Computed values

gaseous MoI3, name: molybdenum triiodide by binary-encounter-Bethe (BEB) theory on G0W0 levels//ωB97X-D3(BJ) (remark: not checked against measurements) → electron collisional ionisation rate coefficient in a Maxwellian plasma with kT_e = 2 eV 1.3e-15 m³/s, electron collisional ionisation rate coefficient in a Maxwellian plasma with kT_e = 3 eV 8.9e-15 m³/s, electron collisional ionisation rate coefficient in a Maxwellian plasma with kT_e = 5 eV 4.8e-14 m³/s, electron collisional ionisation rate coefficient in a Maxwellian plasma with kT_e = 10 eV 2e-13 m³/s
beta-Si3N4, silicon–hydrogen complex (Si(N)–H(i)), N site with Si coordination number 3 and average bond distance 1.74 Å, supercell moment 0 μB for charge +2, 1 μB for charge +1, metastable atomic arrangement for charge +2 by DD-r2SCAN (remark: one charge is never the lowest (negative U); the pair isn't bound at some charges) → mass-weighted structural difference ΔQ = (Σ m_i ΔR_i²)^½ between charge states +2 and +1 2.90 amu^½ Å, maximum displacement of any atom between the q = +2 and q = +1 geometries 0.37 Å
Cu (Fm-3m), Rh migration by the vacancy mechanism, on Cu's site, paired with a vacancy of Cu by optB86b-vdW on r2SCAN geometries (remark: not checked against measurements) → migration barrier in all three dimensions 1.17 eV, highest transition-state energy among the impurity hops, referenced to the ground-state impurity–vacancy complex 1.17 eV, solute–vacancy binding energy (positive = attractive) -0.01 eV
monoclinic HfO2 (P21/c), Sn on Hf's site next to Zr on Hf's site, charge -2, atom: Zr with 7 O at 1.98 to 2.28 Å, part of the defect by r2SCAN ΔSCF (remark: such values missed their lab check, which had only other elements) → initial-state Zr 3d binding-energy shift with respect to the Zr_Hf defect with charge 0 -0.58 eV